Sc₅Sb₂P₂Se (C2/m, monoclinic) by PET-OMat-S (machine-learned potential) => shear modulus (Hill average) 46.07 GPa, Young's modulus (Hill average) 115.5 GPa, highest zone-centre vibration of the computed cell 307.8 cm⁻¹, energy of mixing from Sc5Sb4Se and Sc5P4Se in the I4/m structure 44.74 meV/atom, Poisson's ratio (Hill average) 0.254, longitudinal speed of sound in a polycrystal 5.484 km/s
HfV₃Ga₂N₂ (P3m1, trigonal), substitutional O impurity at the N site (O_N) (next to 3 Hf and 3 V), 1-in-8 replacement by HSE06 hybrid DFT => substitution energy -0.86 eV